Computed values

Within r²SCAN, an O atom (bonded to 2 Ga; to 3 Ga without the defect; 3.73 Å from the defect) at interstitial H (charge -1; as a hydroxyl; nearest metals Zn at 2.3 Å, Ga at 2.4 Å, Ga at 2.5 Å, Zn at 2.6 Å and Ga at 3.3 Å) in amorphous Ga-Zn-O with Ga:Zn = 2:1 (remark: such values missed their lab check; a learned potential made the glass; it may ionize in a larger cell; metals trap two of the electrons) is found to have a ¹⁷O quadrupolar coupling constant C_Q of 6.25 MHz and a quadrupolar asymmetry of 0.36. Within HSE06 on r2SCAN geometries, an O atom (bonded to 2 Ga and 1 Zn at 1.82 to 1.94 Å) in amorphous In-Ga-Zn oxide (In:Ga:Zn = 2:3:1) (defect-free, quenched sample 3) (remark: such values missed their lab check; a learned potential made the glass; the sign means little, as η is near 1) is found to have a ¹⁷O quadrupolar coupling constant C_Q of -4.59 MHz.